PBEsol on HSE06 geometries run on amorphous Al2O3 film on amorphous InGaZnO4, O vacancy with added 2 H (charge +2; 6.8 Å into the amorphous InGaZnO4 from the interface; nearest its centre are H at 0.5 Å, In at 1.8 Å and H at 1.9 Å) in a stack (remark: atoms' shifts narrowly missed their lab check; one small model of the interface; includes a wider rearrangement of the stack; atoms move off their sites) finished: initial-state In 3d binding-energy shift caused by the defect (one atom 1.8 Å from the defect's centre) = 0.82 eV, initial-state Zn 2p binding-energy shift caused by the defect (one atom 2.1 Å from the defect's centre) = 0.90 eV, initial-state O 1s binding-energy shift caused by the defect (one atom 2.2 Å from the defect's centre) = 1.44 eV, initial-state O 1s binding-energy shift caused by the defect (one atom 2.6 Å from the defect's centre) = 0.77 eV, initial-state Ga 2p binding-energy shift caused by the defect (one atom 2.7 Å from the defect's centre) = 0.50 eV, initial-state O 1s binding-energy shift caused by the defect (one atom 2.7 Å from the defect's centre) = 0.28 eV